SrYAuSe2S (Pm, #6) was studied in HSE06 hybrid DFT, where its calculated band gap equals 1.30 eV.